| Crystal | Case | Functional | Remark | Result |
|---|---|---|---|---|
| the reaction Co(CO)3(NO)* → Co(CO)3* + NO* on Si-terminated CoSi2(111) precovered with 2.7 N(CH3)2 per nm² | 1.12 nm² cell | harmonic transition-state theory on rev-vdW-DF2 | this method missed its lab check on clean surfaces' barriers; any barrier to entering the layer is left out; DFT didn't follow the whole path; may be too fast, as any rise to the separated fragments isn't counted | log10(s<sub>r</sub>) at 300 °C, with s<sub>r</sub> the reactive sticking coefficient without blocking by the layer -2.6 |
| decomposition of WCl<sub>6</sub>* to WCl<sub>5</sub>* + Cl* over silicon-terminated tetragonal WSi<sub>2</sub>(112) with preadsorbed iodine (4.8 atoms/nm²) | surface cell area 1.24 nm² | harmonic transition-state theory on optB88-vdW//rev-vdW-DF2 | the same calculation in rev-vdW-DF2 missed its lab check on clean surfaces' barriers; the saddle has no imaginary mode on a rigid slab; the layer rearranges into a higher form than its reference, and a lower one may exist; may be too fast, as any rise to the separated fragments isn't counted | log10(s<sub>r</sub>) at 300 °C, with s<sub>r</sub> the reactive sticking coefficient without blocking by the layer -0.9 |
| MoO<sub>2</sub>Br<sub>2</sub>* → MoO<sub>2</sub>Br* + Br* on the Si-terminated Mo<sub>3</sub>Si(110) surface with 3.7 N(CH<sub>3</sub>)<sub>2</sub>/nm² preadsorbed | surface cell area 1.35 nm² | harmonic transition-state theory on RPBE//rev-vdW-DF2 | the barrier may be too high, as the path starts above the reactants' lowest state; the layer rearranges into a higher form than its reference, and a lower one may exist; the search may have missed a lower arrangement of the layer; may be too fast, as any rise to the separated fragments isn't counted | log10(s<sub>r</sub>) at 300 °C, with s<sub>r</sub> the reactive sticking coefficient without blocking by the layer -13.2 |
| reaction Mo(PhMe)2* → Mo(PhMe)* + PhMe* on Mo(110) precovered with 9.1 NH per nm² | surface cell area 1.75 nm² | harmonic transition-state theory on rev-vdW-DF2 | this method missed its lab check on clean surfaces' barriers; the layer has a lower arrangement that the search missed; the path may rise further; any barrier to entering the layer is left out; only an estimate, as no saddle converged; may be too fast, as any rise to the separated fragments isn't counted | log10(s<sub>r</sub>) at 300 °C, with s<sub>r</sub> the reactive sticking coefficient without blocking by the layer -3.3 |
| the reaction Rh(hfac)(CO)2* → Rh(CO)2* + hfac* on Rh(211) precovered with 5.6 Al per nm² | 1.78 nm² cell, hfac: hexafluoroacetylacetonate | harmonic transition-state theory on rev-vdW-DF2 | this method missed its lab check on clean surfaces' barriers; may be too fast, as any rise to the separated fragments isn't counted; DFT didn't follow the whole path | log10 of the reactive sticking probability at 300 °C 0.0 |
| reaction Ru(dmpd)2* → Ru(CH3C(CH)CHC(CH2)CH3)(dmpd)* + H* on Ru(0001) precovered with 1.3 dmpd per nm² | 1.59 nm² cell, dmpd: 2,4-dimethylpentadienyl | harmonic transition-state theory on RPBE//rev-vdW-DF2 | any barrier to entering the layer is left out; may be too fast, as any rise to the separated fragments isn't counted | log10(s<sub>r</sub>) at 300 °C, with s<sub>r</sub> the reactive sticking coefficient without blocking by the layer -22.7 |
| reaction Ni(dmap)2* → Ni(dmap)* + dmap* on Ni/Si-terminated NiSi(111) precovered with 3.9 CH3 per nm² | 1.54 nm² cell, dmap: 1-dimethylamino-2-propoxide | harmonic transition-state theory on RPBE//rev-vdW-DF2 | the barrier may be far too high, as the path may not begin at the reactant's lowest pose; the saddle has no imaginary mode on a rigid slab; the layer rearranges into a higher form than its reference, and a lower one may exist; DFT didn't follow the whole path; may be too fast, as any rise to the separated fragments isn't counted | log10(s<sub>r</sub>) at 300 °C, with s<sub>r</sub> the reactive sticking coefficient without blocking by the layer -25.0 |
| decomposition of surface-bound CH<sub>3</sub>OH to surface-bound CH<sub>2</sub>OH and H on Ir(211) with 12.8 coadsorbed F atoms per nm² | surface cell area 1.09 nm² | harmonic transition-state theory on rev-vdW-DF2 | this method missed its lab check on clean surfaces' barriers; any barrier to entering the layer is left out | log10(s<sub>r</sub>) at 300 °C, with s<sub>r</sub> the reactive sticking coefficient without blocking by the layer 0.0 |
| dissociation of NbF<sub>5</sub>* into NbF<sub>4</sub>* and F* on the Si-terminated NbSi<sub>2</sub>(10-12) surface precovered with 13.7 Si atoms/nm² | surface cell area 1.53 nm² | harmonic transition-state theory on RPBE//rev-vdW-DF2 | the layer has a lower arrangement that the search missed; may be too fast, as any rise to the separated fragments isn't counted | log10 of the reactive sticking probability at 300 °C -2.3 |
| reaction AlH3(N(CH3)3)* → AlH3* + N(CH3)3* on Al-terminated Al3Ta(110) precovered with 7.2 Br per nm² | surface cell area 1.4 nm² | harmonic transition-state theory on rev-vdW-DF2 | this method missed its lab check on clean surfaces' barriers; the layer has a lower arrangement that the search missed; the surface itself rearranges; may include a further rebuilding of the surface; the saddle is mainly another motion than the bond's breaking; may be too fast, as any rise to the separated fragments isn't counted | log10(s<sub>r</sub>) at 300 °C, with s<sub>r</sub> the reactive sticking coefficient without blocking by the layer -0.8 |
| Al(C<sub>2</sub>H<sub>5</sub>)<sub>3</sub>* → Al(C<sub>2</sub>H<sub>5</sub>)<sub>2</sub>* + C<sub>2</sub>H<sub>5</sub>* on the (110) face of RhAl, Al/Rh-terminated, with 4.0 C<sub>2</sub>H<sub>5</sub> nm⁻² preadsorbed | surface cell area 1.01 nm² | harmonic transition-state theory on optB88-vdW//rev-vdW-DF2 | the same calculation in rev-vdW-DF2 missed its lab check on clean surfaces' barriers; the barrier may be too high, as the path starts above the reactants' lowest state; the layer rearranges into a higher form than its reference, and a lower one may exist; the saddle is mainly another motion than the bond's breaking; may be too fast, as any rise to the separated fragments isn't counted | log10(s<sub>r</sub>) at 300 °C, with s<sub>r</sub> the reactive sticking coefficient without blocking by the layer -5.3 |
| reaction Ti(N(CH3)2)2Cl2* → Ti(CH3NCH2)(N(CH3)2)Cl2* + H* on Si-terminated C54-TiSi2(111) precovered with 8.8 Cl per nm² | surface cell area 1.36 nm² | harmonic transition-state theory on r2SCAN+rVV10//rev-vdW-DF2 | the same calculation in rev-vdW-DF2 missed its lab check on clean surfaces' barriers; the barrier may be too high, as the path starts above the reactants' lowest state; the surface itself rearranges; counts from the reactant's rearranged layer; the top may be too high, as its layer is in a higher form than the reactant's; the search may have missed a lower arrangement of the layer; may include a further rebuilding of the surface; may be too fast, as any rise to the separated fragments isn't counted | log10(s<sub>r</sub>) at 300 °C, with s<sub>r</sub> the reactive sticking coefficient without blocking by the layer -14.7 |
| surface reaction CH<sub>3</sub>CHCH<sub>2</sub>* → CH<sub>2</sub>CHCH<sub>2</sub>* + H* over PtSi(011), Si-terminated, axes b < a < c, with a preadsorbed Si density of 15.8 per nm² | surface cell area 1.58 nm² | harmonic transition-state theory on optB88-vdW//rev-vdW-DF2 | the same calculation in rev-vdW-DF2 missed its lab check on clean surfaces' barriers; the barrier may be too high, as the path starts above the reactants' lowest state; the surface itself rearranges; the search may have missed a lower arrangement of the layer | log10 of the reactive sticking probability at 300 °C -3.5 |
| reaction SiCl<sub>4</sub>* → SiCl<sub>3</sub>* + Cl* on Si-terminated TaSi<sub>2</sub>(10-12) precovered with 7.9 Cl per nm² | surface cell area 1.53 nm² | harmonic transition-state theory on r2SCAN+rVV10//rev-vdW-DF2 | the same calculation in rev-vdW-DF2 missed its lab check on clean surfaces' barriers; the layer has a lower arrangement that the search missed; the barrier may be too high, as the path starts above the reactants' lowest state; the surface itself rearranges; counts from the reactant's rearranged layer; the top may be too high, as its layer is in a higher form than the reactant's; may include a further rebuilding of the surface; DFT didn't follow the whole path; may be too fast, as any rise to the separated fragments isn't counted | log10(s<sub>r</sub>) at 300 °C, with s<sub>r</sub> the reactive sticking coefficient without blocking by the layer -22.9 |
| surface reaction Al(CH<sub>3</sub>)<sub>2</sub>Cl(ads) → Al(CH<sub>3</sub>)Cl(ads) + CH<sub>3</sub>(ads) on Al/Ir-terminated IrAl(110) with preadsorbed Ir at a coverage of 15.6 nm⁻² | surface cell area 1.02 nm² | harmonic transition-state theory on r2SCAN+rVV10//rev-vdW-DF2 | the same calculation in rev-vdW-DF2 missed its lab check on clean surfaces' barriers; may be too fast, as any rise to the separated fragments isn't counted; further bonds break past the saddle | log10 of the reactive sticking probability at 300 °C 0.0 |
| dissociation of adsorbed AlH(CH<sub>3</sub>)<sub>2</sub> into adsorbed AlH(CH<sub>3</sub>) and CH<sub>3</sub> on Al-terminated Al<sub>3</sub>Ti(110) with 10.0 preadsorbed Cl atoms per nm² | surface cell area 1.4 nm² | harmonic transition-state theory on rev-vdW-DF2 | this method missed its lab check on clean surfaces' barriers; the layer has a lower arrangement that the search missed; the surface itself rearranges; may include a further rebuilding of the surface; any barrier to entering the layer is left out; only an estimate, as no saddle converged | log10(s<sub>r</sub>) at 300 °C, with s<sub>r</sub> the reactive sticking coefficient without blocking by the layer -5.4 |
| reaction Si3H8* → SiH3SiH2SiH2* + H* on Si-terminated IrSi(011) (axes b < a < c) precovered with 2.5 CH2CHCH2 per nm² | surface cell area 1.57 nm² | harmonic transition-state theory on optB88-vdW//rev-vdW-DF2 | the same calculation in rev-vdW-DF2 missed its lab check on clean surfaces' barriers; the saddle has no imaginary mode on a rigid slab; the layer rearranges into a higher form than its reference, and a lower one may exist; any barrier to entering the layer is left out; the saddle is mainly another motion than the bond's breaking | log10(s<sub>r</sub>) at 300 °C, with s<sub>r</sub> the reactive sticking coefficient without blocking by the layer -3.5 |
| formation of SiH<sub>2</sub>Cl* and H* from SiH<sub>3</sub>Cl* on the Co/Si-terminated CoSi(100) slab with Cl preadsorbed at an areal density of 8.5 nm⁻² | surface cell area 1.17 nm² | harmonic transition-state theory on RPBE//rev-vdW-DF2 | the surface itself rearranges | log10(s<sub>r</sub>) at 300 °C, with s<sub>r</sub> the reactive sticking coefficient without blocking by the layer -22.1 |
| reaction Cu(P(CH3)3)(acac)* → Cu(P(CH3)3)* + acac* on Al-terminated θ-CuAl2(001) precovered with 10.9 Al per nm² | 1.83 nm² cell, acac: acetylacetonate | harmonic transition-state theory on r2SCAN+rVV10//rev-vdW-DF2 | the same calculation in rev-vdW-DF2 missed its lab check on clean surfaces' barriers; the saddle has no imaginary mode on a rigid slab; an earlier saddle may be higher | log10 of the reactive sticking probability at 300 °C 0.0 |
| SiH<sub>3</sub>N(CH<sub>3</sub>)<sub>2</sub>* → SiH<sub>2</sub>N(CH<sub>3</sub>)<sub>2</sub>* + H* on the Si-terminated NiSi<sub>2</sub>(111) surface with 1.7 PF<sub>3</sub>/nm² preadsorbed | surface cell area 1.15 nm² | harmonic transition-state theory on r2SCAN+rVV10//rev-vdW-DF2 | the same calculation in rev-vdW-DF2 missed its lab check on clean surfaces' barriers; the barrier may be too high, as the path starts above the reactants' lowest state; the saddle has no imaginary mode on a rigid slab; any barrier to entering the layer is left out; may be too fast, as any rise to the separated fragments isn't counted | log10(s<sub>r</sub>) at 300 °C, with s<sub>r</sub> the reactive sticking coefficient without blocking by the layer 0.0 |
| reaction Si2Cl6* → 2 SiCl3* on Si-terminated tetragonal MoSi2(112) precovered with 3.2 PF3 per nm² | surface cell area 1.24 nm² | harmonic transition-state theory on optB88-vdW//rev-vdW-DF2 | the same calculation in rev-vdW-DF2 missed its lab check on clean surfaces' barriers; a lower path may have been missed; only an estimate, as no saddle converged; may be too fast, as any rise to the separated fragments isn't counted | log10(s<sub>r</sub>) at 300 °C, with s<sub>r</sub> the reactive sticking coefficient without blocking by the layer -2.0 |
| dissociation of adsorbed Al(CH<sub>3</sub>)<sub>2</sub>Cl into adsorbed Al(CH<sub>3</sub>)Cl and CH<sub>3</sub> on mixed Al/Co-terminated CoAl(110) precovered with 14.3 aluminum atoms per nm² | surface cell area 0.91 nm² | harmonic transition-state theory on RPBE//rev-vdW-DF2 | may be too fast, as any rise to the separated fragments isn't counted | log10 of the reactive sticking probability at 300 °C 0.0 |